First-principles data

α-gallium mononitride, S_N-Zn_Ga pair, defect charge 0, Cs point symmetry by PBEsol at r2SCAN's lattice → average distance between the defect S atom and 3 neighboring Ga atoms 2.234 Å